polar o-phase (Pca21) ZrO2 (100) film with 6 layers of metal ions and vacuum on both sides, Ps ∥ c, clean 1×2 surface supercell, 1 Zn_Zr and 1 V_O per 51 Å² cell, placed in the central layers; LDA on r2SCAN+rVV10 geometries (remark: not checked against measurements; the doped film is only metastable; includes a rearrangement of a face); solution energy, taking up wurtzite ZnO and giving off monoclinic ZrO2 1.659 eV per Zn; magnitude of the doping-induced change in the vacuum-level step 0.15 eV
free-standing rutile (P42/mnm) TiO2(110) slab with 6 cation layers, 2×1, no adsorbates, 1 Zn_Ti + 1 V_O / 38 Å², dopants in the outermost cation layer; LDA on r2SCAN+rVV10 geometries (remark: not checked against measurements); solution energy (taking up wurtzite ZnO and giving off rutile TiO2) 1.194 eV per Zn; doping-induced change in the vacuum level difference (dopant-side surface minus opposite surface) -0.34 eV